Relaxed structures from a DFT study of these cases:
- the C-O pair (interstitial C and interstitial O) in Ru (P63/mmc); 96-site supercell
- interstitial C in Ru (P63/mmc); 96-site supercell
- interstitial O in Ru (P63/mmc); 96-site supercell

They can include metastable forms, forms that only their symmetry keeps from distorting, and reference structures, such as a clean host or a free molecule. Many lattices were held, and may come from another functional. Learned potentials proposed many of the starting structures, and made any amorphous part.

A supercell with interstitial C and interstitial O (1 C, 1 O and 96 Ru atoms), relaxed in r2SCAN:
98
Lattice="10.8325 0 0 -5.4162 9.3812 0 0 0 12.8055" pbc="T T T"
Ru 3.748 4.09 0.858
Ru 5.406 1.431 0.98
Ru 8.243 1.495 0.98
Ru -1.339 3.922 1.041
Ru 6.881 3.984 0.98
Ru 1.35 8.58 1.041
Ru 0.006 1.566 1.067
Ru 2.72 1.562 1.06
Ru 1.295 3.886 1.068
Ru 5.424 6.244 1.06
Ru -2.719 6.253 1.063
Ru -0.016 6.263 1.064
Ru 2.698 6.317 1.068
Ru -4.061 8.599 1.063
Ru -1.358 8.61 1.063
Ru 4.063 8.593 1.067
O 5.175 3.267 1.638
C 6.996 2.215 2.239
Ru 1.362 0.787 3.198
Ru 4.044 0.766 3.232
Ru 9.52 0.758 3.217
Ru -0.002 3.132 3.209
Ru 2.715 3.139 3.231
Ru -1.347 5.474 3.2
Ru 1.354 5.472 3.2
Ru 4.056 5.461 3.231
Ru 6.775 5.496 3.232
Ru -2.702 7.814 3.197
Ru 0.003 7.811 3.2
Ru 2.703 7.816 3.209
Ru 5.415 7.808 3.198
Ru 6.745 0.638 3.288
Ru 8.236 3.221 3.288
Ru 5.391 3.142 3.53
Ru 0.011 1.558 5.337
Ru 2.705 1.557 5.345
Ru 1.359 3.903 5.34
Ru -2.704 6.258 5.345
Ru 0.001 6.254 5.333
Ru 2.716 6.252 5.34
Ru 5.42 6.26 5.345
Ru -4.058 8.597 5.325
Ru -1.355 8.593 5.345
Ru 4.073 8.592 5.337
Ru 5.416 1.504 5.422
Ru 8.141 1.554 5.368
Ru -1.326 3.918 5.392
Ru 4.018 3.934 5.417
Ru 6.822 3.939 5.422
Ru 1.36 8.571 5.392
Ru 1.357 0.777 7.468
Ru 4.053 0.772 7.482
Ru 6.781 0.773 7.488
Ru 9.49 0.775 7.469
Ru 0.008 3.123 7.473
Ru 2.697 3.121 7.482
Ru 5.419 3.125 7.482
Ru 8.138 3.122 7.488
Ru -1.35 5.481 7.474
Ru 1.355 5.472 7.456
Ru 4.062 5.485 7.482
Ru 6.774 5.485 7.482
Ru -2.707 7.817 7.47
Ru -0.005 7.81 7.474
Ru 2.715 7.813 7.473
Ru 5.422 7.818 7.468
Ru 0.009 1.563 9.591
Ru 2.705 1.552 9.587
Ru 5.412 1.561 9.61
Ru 8.132 1.559 9.598
Ru -1.346 3.916 9.596
Ru 1.338 3.916 9.594
Ru 4.05 3.916 9.598
Ru 6.77 3.913 9.61
Ru -2.704 6.26 9.6
Ru 0 6.254 9.599
Ru 2.694 6.264 9.594
Ru 5.425 6.263 9.587
Ru -4.06 8.598 9.602
Ru -1.357 8.593 9.6
Ru 1.351 8.589 9.596
Ru 4.067 8.592 9.591
Ru 1.359 0.784 11.725
Ru 4.041 0.774 11.702
Ru 6.778 0.766 11.692
Ru 9.514 0.762 11.668
Ru -0.011 3.127 11.719
Ru 2.647 3.102 11.671
Ru 5.397 3.138 11.7
Ru 8.142 3.128 11.692
Ru -1.351 5.482 11.729
Ru 1.339 5.481 11.732
Ru 4.053 5.538 11.671
Ru 6.767 5.494 11.702
Ru -2.71 7.819 11.738
Ru -0.007 7.811 11.729
Ru 2.703 7.827 11.719
Ru 5.417 7.813 11.725

A supercell with interstitial C and interstitial O (1 C, 1 O and 96 Ru atoms), relaxed in r2SCAN:
98
Lattice="10.8325 0 0 -5.4162 9.3812 0 0 0 12.8055" pbc="T T T"
O 5.381 3.147 0.393
Ru 8.189 1.526 1.025
Ru -1.328 3.922 1.047
Ru 1.356 8.571 1.047
Ru 5.355 1.356 1.148
Ru -0.01 1.566 1.067
Ru 2.711 1.556 1.072
Ru 1.346 3.895 1.073
Ru 6.919 4.066 1.148
Ru -2.705 6.283 1.071
Ru 0.001 6.254 1.062
Ru 2.716 6.268 1.073
Ru 5.424 6.255 1.072
Ru -4.062 8.599 1.064
Ru -1.378 8.582 1.071
Ru 4.055 8.606 1.067
Ru 3.879 4.014 1.178
C 6.796 2.33 2.235
Ru 4.01 0.746 3.246
Ru 1.349 0.786 3.209
Ru 9.507 0.765 3.223
Ru -0.005 3.134 3.207
Ru 2.689 3.119 3.241
Ru -1.345 5.473 3.208
Ru 1.346 5.477 3.211
Ru 4.06 5.493 3.241
Ru 6.775 5.535 3.246
Ru -2.711 7.819 3.213
Ru 0.004 7.81 3.208
Ru 2.7 7.819 3.207
Ru 5.41 7.82 3.209
Ru 6.787 0.648 3.275
Ru 5.32 3.183 3.264
Ru 8.248 3.18 3.275
Ru 0.004 1.563 5.342
Ru 2.697 1.557 5.347
Ru 8.135 1.557 5.349
Ru 1.345 3.91 5.345
Ru -2.701 6.264 5.349
Ru -0.002 6.255 5.346
Ru 2.702 6.261 5.345
Ru 5.416 6.267 5.347
Ru -4.065 8.601 5.335
Ru -1.359 8.588 5.349
Ru 4.065 8.596 5.342
Ru 5.407 1.554 5.356
Ru -1.331 3.923 5.375
Ru 4.042 3.92 5.371
Ru 6.774 3.922 5.356
Ru 1.353 8.572 5.375
Ru 1.352 0.779 7.47
Ru 4.045 0.771 7.459
Ru 6.784 0.771 7.455
Ru 9.484 0.779 7.466
Ru 0.004 3.125 7.477
Ru 2.689 3.12 7.462
Ru 5.417 3.127 7.459
Ru 8.14 3.121 7.455
Ru -1.35 5.478 7.482
Ru 1.352 5.473 7.477
Ru 4.059 5.492 7.462
Ru 6.772 5.493 7.459
Ru -2.71 7.819 7.471
Ru -0.003 7.811 7.482
Ru 2.712 7.815 7.477
Ru 5.418 7.82 7.47
Ru 5.417 1.485 9.518
Ru 3.998 3.946 9.517
Ru 6.839 3.947 9.518
Ru 0.004 1.561 9.606
Ru 2.702 1.558 9.595
Ru 8.133 1.558 9.592
Ru -1.349 3.908 9.599
Ru 1.354 3.908 9.602
Ru -2.709 6.259 9.602
Ru 0.003 6.252 9.615
Ru 2.708 6.254 9.602
Ru 5.418 6.262 9.595
Ru -4.062 8.6 9.61
Ru -1.359 8.598 9.602
Ru 1.358 8.596 9.599
Ru 4.066 8.597 9.606
Ru 5.415 3.128 11.336
Ru 1.358 0.785 11.74
Ru 4.064 0.769 11.713
Ru 6.769 0.766 11.699
Ru 9.49 0.775 11.709
Ru 0.006 3.131 11.735
Ru 2.701 3.136 11.713
Ru 8.137 3.136 11.699
Ru -1.354 5.474 11.737
Ru 1.361 5.468 11.747
Ru 4.051 5.474 11.713
Ru 6.782 5.477 11.713
Ru -2.707 7.817 11.736
Ru -0.001 7.816 11.737
Ru 2.708 7.81 11.735
Ru 5.415 7.813 11.74

A supercell with interstitial C and interstitial O (1 C, 1 O and 96 Ru atoms), relaxed in r2SCAN:
98
Lattice="10.8325 0 0 -5.4162 9.3812 0 0 0 12.8055" pbc="T T T"
Ru 5.333 1.514 1.046
Ru 8.208 1.514 1.046
Ru 1.354 8.566 1.044
Ru -0.01 1.563 1.062
Ru 2.719 1.563 1.062
Ru -1.319 3.923 1.072
Ru 1.354 3.903 1.063
Ru 4.028 3.923 1.072
Ru -2.704 6.273 1.089
Ru -0.007 6.251 1.065
Ru 2.715 6.251 1.065
Ru 5.412 6.273 1.089
Ru -4.062 8.598 1.06
Ru -1.355 8.612 1.066
Ru 4.063 8.612 1.066
Ru 6.77 4.023 1.398
C 6.77 2.28 2.222
Ru 1.354 0.785 3.191
Ru 4.034 0.765 3.224
Ru 9.507 0.765 3.224
Ru 0.003 3.132 3.206
Ru 2.705 3.132 3.206
Ru -1.35 5.463 3.21
Ru 1.354 5.471 3.202
Ru 4.058 5.463 3.21
Ru -2.699 7.822 3.204
Ru 0.004 7.813 3.198
Ru 2.704 7.813 3.198
Ru 5.407 7.822 3.204
Ru 6.77 0.642 3.272
Ru 5.275 3.143 3.3
Ru 8.266 3.143 3.3
Ru 6.77 5.586 3.292
Ru 0.007 1.561 5.332
Ru 2.702 1.561 5.332
Ru 1.354 3.908 5.339
Ru 6.77 3.915 5.349
Ru 0 6.254 5.34
Ru 2.708 6.254 5.34
Ru -4.062 8.6 5.322
Ru -1.356 8.594 5.342
Ru 4.064 8.594 5.342
Ru 5.408 1.548 5.369
Ru 8.133 1.548 5.369
Ru -1.33 3.917 5.376
Ru 4.038 3.917 5.376
Ru -2.695 6.268 5.352
Ru 5.403 6.268 5.352
Ru 1.354 8.568 5.375
Ru 1.354 0.78 7.461
Ru 4.051 0.774 7.464
Ru 6.77 0.771 7.46
Ru 9.49 0.774 7.464
Ru 0.011 3.122 7.466
Ru 2.697 3.122 7.466
Ru 5.41 3.125 7.468
Ru 8.131 3.125 7.468
Ru -1.346 5.478 7.466
Ru 1.354 5.472 7.468
Ru 4.054 5.478 7.466
Ru 6.77 5.482 7.466
Ru -2.708 7.828 7.464
Ru -0.003 7.812 7.474
Ru 2.711 7.812 7.474
Ru 5.416 7.828 7.464
Ru 5.413 1.534 9.567
Ru 8.128 1.534 9.567
Ru 0.012 1.56 9.593
Ru 2.696 1.56 9.593
Ru -1.326 3.923 9.57
Ru 1.354 3.911 9.6
Ru 4.034 3.923 9.57
Ru 6.77 3.911 9.563
Ru -2.681 6.277 9.564
Ru 0.002 6.253 9.596
Ru 2.706 6.253 9.596
Ru 5.389 6.277 9.564
Ru -4.062 8.609 9.597
Ru -1.356 8.597 9.598
Ru 1.354 8.595 9.596
Ru 4.064 8.597 9.598
Ru 5.253 3.035 11.607
Ru 8.288 3.035 11.607
Ru 6.77 5.683 11.592
Ru 1.354 0.785 11.739
Ru 4.054 0.768 11.702
Ru 6.77 0.765 11.715
Ru 9.487 0.768 11.702
Ru 0.009 3.136 11.729
Ru 2.699 3.136 11.729
Ru -1.35 5.477 11.73
Ru 1.354 5.47 11.743
Ru 4.058 5.477 11.73
Ru -2.694 7.821 11.735
Ru -0.006 7.814 11.734
Ru 2.714 7.814 11.734
Ru 5.403 7.821 11.735
O 6.77 3.936 12.337

A supercell with interstitial C and interstitial O (1 C, 1 O and 96 Ru atoms), relaxed in r2SCAN:
98
Lattice="10.8325 0 0 -5.4162 9.3812 0 0 0 12.8055" pbc="T T T"
Ru -1.351 8.6 0.677
Ru 5.317 1.522 1.002
Ru 8.218 1.509 1.027
Ru 2.724 1.565 1.042
Ru -1.324 3.932 1.049
Ru 4.032 3.924 1.05
Ru 6.768 4.014 1.029
Ru -2.725 6.253 1.048
Ru 0.01 6.257 1.044
Ru -4.069 8.594 1.044
Ru 1.356 8.56 1.027
Ru -0.004 1.56 1.068
Ru 1.357 3.907 1.069
Ru 2.706 6.259 1.07
Ru 5.429 6.256 1.07
Ru 4.064 8.605 1.069
C 6.767 2.332 2.11
O -1.343 8.599 2.557
Ru 1.347 0.792 3.206
Ru 9.508 0.761 3.221
Ru -0.006 3.135 3.201
Ru 2.713 3.128 3.204
Ru 8.205 3.175 3.24
Ru -1.356 5.462 3.203
Ru 1.351 5.463 3.209
Ru 4.061 5.465 3.199
Ru 6.777 5.499 3.227
Ru 2.708 7.831 3.204
Ru 5.412 7.824 3.206
Ru 6.768 0.691 3.252
Ru 5.335 3.175 3.251
Ru -2.86 7.736 3.326
Ru 0.169 7.72 3.335
Ru 4.035 0.949 3.354
Ru 1.354 3.905 5.341
Ru 2.718 6.25 5.346
Ru 5.407 6.253 5.349
Ru 4.064 8.596 5.346
Ru 0 1.563 5.35
Ru 2.678 1.582 5.379
Ru 5.431 1.577 5.391
Ru 8.134 1.56 5.363
Ru -1.344 3.915 5.371
Ru 4.049 3.926 5.374
Ru 6.77 3.917 5.356
Ru -2.711 6.232 5.375
Ru 0.002 6.225 5.375
Ru -4.09 8.611 5.365
Ru -1.355 8.595 5.381
Ru 1.382 8.595 5.399
Ru 1.345 0.782 7.48
Ru 4.058 0.786 7.476
Ru 6.777 0.783 7.48
Ru 9.48 0.778 7.473
Ru 0.002 3.127 7.474
Ru 2.703 3.136 7.479
Ru 5.415 3.137 7.479
Ru 8.126 3.126 7.473
Ru -1.355 5.466 7.481
Ru 1.362 5.464 7.475
Ru 4.06 5.473 7.483
Ru 6.763 5.469 7.477
Ru -2.717 7.814 7.473
Ru 0.007 7.81 7.478
Ru 2.718 7.809 7.48
Ru 5.409 7.813 7.475
Ru -0.001 1.566 9.599
Ru 2.691 1.573 9.587
Ru 5.427 1.571 9.589
Ru 8.13 1.564 9.602
Ru -1.351 3.907 9.603
Ru 1.353 3.909 9.605
Ru 4.059 3.912 9.613
Ru 6.771 3.91 9.604
Ru -2.709 6.243 9.588
Ru 0.004 6.237 9.591
Ru 2.708 6.251 9.614
Ru 5.413 6.255 9.609
Ru -4.077 8.604 9.59
Ru -1.355 8.596 9.59
Ru 1.369 8.6 9.591
Ru 4.064 8.596 9.602
Ru 4.053 0.845 11.63
Ru 1.346 0.787 11.727
Ru 6.776 0.779 11.711
Ru 9.494 0.774 11.708
Ru 0.003 3.128 11.737
Ru 2.701 3.129 11.731
Ru 5.412 3.132 11.718
Ru 8.133 3.132 11.724
Ru -1.35 5.47 11.725
Ru 1.354 5.469 11.74
Ru 4.06 5.477 11.743
Ru 6.773 5.485 11.709
Ru -2.768 7.785 11.652
Ru 0.062 7.779 11.651
Ru 2.711 7.816 11.73
Ru 5.415 7.82 11.733

A supercell with interstitial C and interstitial O (1 C, 1 O and 96 Ru atoms), relaxed in r2SCAN:
98
Lattice="10.8325 0 0 -5.4162 9.3812 0 0 0 12.8055" pbc="T T T"
Ru 8.211 1.515 1.033
Ru -1.334 3.927 1.049
Ru 1.354 8.57 1.049
Ru 5.328 1.48 1.061
Ru -0.01 1.561 1.064
Ru 2.713 1.566 1.074
Ru 1.353 3.9 1.072
Ru 3.954 3.891 1.102
Ru 6.811 4 1.073
Ru -2.684 6.273 1.101
Ru -0.001 6.253 1.07
Ru 2.688 6.27 1.102
Ru -4.068 8.597 1.07
Ru -1.362 8.606 1.071
Ru 4.063 8.609 1.071
Ru 5.431 6.326 1.15
C 6.763 2.355 2.14
Ru 6.777 0.681 3.249
Ru 1.352 0.787 3.203
Ru 4.03 0.761 3.23
Ru 9.507 0.768 3.224
Ru -0.009 3.131 3.203
Ru 2.705 3.129 3.21
Ru -1.349 5.465 3.205
Ru 1.349 5.474 3.212
Ru 4.052 5.468 3.218
Ru 6.782 5.513 3.241
Ru -2.701 7.822 3.212
Ru 0.007 7.823 3.199
Ru 2.697 7.827 3.21
Ru 5.411 7.828 3.213
Ru 5.322 3.177 3.255
Ru 8.219 3.175 3.251
Ru 0.005 1.563 5.339
Ru 2.7 1.564 5.339
Ru 1.353 3.903 5.336
Ru -2.7 6.262 5.348
Ru -0.001 6.258 5.338
Ru 2.711 6.256 5.341
Ru 5.415 6.261 5.347
Ru -4.063 8.603 5.33
Ru -1.353 8.594 5.343
Ru 4.069 8.599 5.342
Ru 5.41 1.557 5.355
Ru 8.134 1.562 5.355
Ru -1.34 3.914 5.367
Ru 4.048 3.916 5.375
Ru 6.772 3.916 5.359
Ru 1.353 8.583 5.365
Ru 1.352 0.782 7.466
Ru 4.053 0.772 7.462
Ru 6.779 0.772 7.462
Ru 9.486 0.782 7.468
Ru 0.004 3.122 7.471
Ru 2.703 3.125 7.477
Ru 5.416 3.126 7.475
Ru 8.129 3.127 7.477
Ru -1.341 5.471 7.464
Ru 1.35 5.47 7.462
Ru 4.062 5.475 7.476
Ru 6.772 5.477 7.472
Ru -2.707 7.827 7.463
Ru 0.002 7.813 7.471
Ru 2.71 7.82 7.469
Ru 5.419 7.82 7.475
Ru 5.416 1.534 9.556
Ru 0.004 1.563 9.606
Ru 2.7 1.559 9.594
Ru 8.129 1.56 9.596
Ru -1.346 3.908 9.595
Ru 1.351 3.907 9.597
Ru 4.054 3.906 9.591
Ru 6.776 3.908 9.592
Ru -2.684 6.269 9.555
Ru 0.004 6.253 9.597
Ru 2.695 6.259 9.574
Ru 5.415 6.262 9.592
Ru -4.062 8.604 9.599
Ru -1.352 8.593 9.59
Ru 1.354 8.593 9.597
Ru 4.065 8.599 9.594
Ru 5.407 2.896 11.648
Ru 6.957 5.602 11.646
Ru 1.357 0.781 11.739
Ru 4.053 0.765 11.706
Ru 6.763 0.767 11.716
Ru 9.482 0.77 11.709
Ru 0.002 3.136 11.736
Ru 2.674 3.11 11.718
Ru 8.156 3.115 11.705
Ru -1.351 5.484 11.732
Ru 1.356 5.476 11.742
Ru 3.887 5.577 11.685
Ru -2.699 7.818 11.734
Ru -0.002 7.812 11.73
Ru 2.706 7.807 11.733
Ru 5.413 7.845 11.727
O 5.452 4.66 12.456

A supercell with interstitial C and interstitial O (1 C, 1 O and 96 Ru atoms), relaxed in r2SCAN:
98
Lattice="10.8325 0 0 -5.4162 9.3812 0 0 0 12.8055" pbc="T T T"
Ru 5.327 1.512 1.014
Ru 8.213 1.512 1.014
Ru 6.77 4.011 1.014
Ru -0.001 1.558 1.06
Ru 2.709 1.558 1.06
Ru -1.322 3.928 1.051
Ru 1.354 3.909 1.064
Ru 4.03 3.928 1.051
Ru -2.713 6.256 1.06
Ru 0 6.254 1.064
Ru 2.708 6.254 1.064
Ru 5.421 6.256 1.06
Ru -4.062 8.599 1.067
Ru -1.358 8.603 1.06
Ru 1.354 8.562 1.051
Ru 4.066 8.603 1.06
C 6.77 2.345 2.129
Ru 6.77 0.63 3.187
Ru 1.354 0.788 3.197
Ru 4.01 0.752 3.189
Ru 9.531 0.752 3.189
Ru 0 3.132 3.194
Ru 2.708 3.132 3.194
Ru 5.285 3.203 3.187
Ru 8.256 3.203 3.187
Ru -1.35 5.47 3.194
Ru 1.354 5.472 3.207
Ru 4.058 5.47 3.194
Ru 6.77 5.533 3.189
Ru -2.703 7.815 3.197
Ru 0.004 7.815 3.194
Ru 2.704 7.815 3.194
Ru 5.411 7.815 3.197
O 6.77 2.345 4.724
Ru 0.011 1.556 5.343
Ru 2.697 1.556 5.343
Ru 1.354 3.901 5.336
Ru -2.709 6.267 5.343
Ru -0.007 6.258 5.336
Ru 2.715 6.258 5.336
Ru 5.417 6.267 5.343
Ru -4.062 8.599 5.331
Ru -1.366 8.594 5.343
Ru 4.074 8.594 5.343
Ru 5.216 1.448 5.41
Ru 8.325 1.448 5.41
Ru -1.318 3.93 5.362
Ru 4.026 3.93 5.362
Ru 6.77 4.14 5.41
Ru 1.354 8.557 5.362
Ru 1.354 0.777 7.48
Ru 4.039 0.768 7.512
Ru 6.77 0.773 7.482
Ru 9.502 0.768 7.512
Ru 0.006 3.13 7.48
Ru 2.702 3.13 7.48
Ru 5.409 3.132 7.482
Ru 8.132 3.132 7.482
Ru -1.349 5.476 7.48
Ru 1.354 5.472 7.464
Ru 4.057 5.476 7.48
Ru 6.77 5.5 7.512
Ru -2.712 7.82 7.48
Ru -0.001 7.811 7.48
Ru 2.709 7.811 7.48
Ru 5.42 7.82 7.48
Ru 0.012 1.566 9.609
Ru 2.696 1.566 9.609
Ru 5.415 1.563 9.598
Ru 8.126 1.563 9.598
Ru -1.349 3.912 9.597
Ru 1.354 3.913 9.607
Ru 4.057 3.912 9.597
Ru 6.77 3.91 9.598
Ru -2.7 6.263 9.609
Ru 0.004 6.252 9.607
Ru 2.704 6.252 9.607
Ru 5.408 6.263 9.609
Ru -4.062 8.599 9.609
Ru -1.357 8.588 9.609
Ru 1.354 8.593 9.597
Ru 4.065 8.588 9.609
Ru 1.354 0.781 11.737
Ru 4.047 0.773 11.703
Ru 6.77 0.773 11.715
Ru 9.494 0.773 11.703
Ru 0.003 3.133 11.735
Ru 2.705 3.133 11.735
Ru 5.408 3.132 11.715
Ru 8.132 3.132 11.715
Ru -1.347 5.472 11.735
Ru 1.354 5.472 11.743
Ru 4.056 5.472 11.735
Ru 6.77 5.49 11.703
Ru -2.709 7.818 11.737
Ru 0.003 7.812 11.735
Ru 2.705 7.812 11.735
Ru 5.417 7.818 11.737
